Q: What does r2SCAN give for monoclinic Ag₆Si (silver silicide) (C2/m, no. 12)?
A: The mean distance from the Si site to its 12 nearest neighbours is 2.904 Å.